Calculated properties

## cubic La2O3 in Ia-3, W substituting for La (site 1 of 2), 1 in 16
r²SCAN+rVV10 results
remark: doubtful: differences from other cells or methods may come from unequal k-meshes, smearings or other settings
largest spin moment on one atom: 1.698 μB

## La2Rh3ZnP4 in P-4m2
HSEsol results
density of states within about 0.4 eV of the Fermi level: 0.278 states/eV per atom

## WMoS2Se2 in C2/m, sheet, 1-layer
HSE06+D3 results
remark: doubtful
electron affinity: 3.37 eV

## Na2NiVF7 in Imma, neutral vanadium-site vacancy, relative to the pure elements, supercell of 44 atoms
r2SCAN results
remark: not the ground state; doubtful: two programs disagree under PBEsol
formation energy: 8.96 eV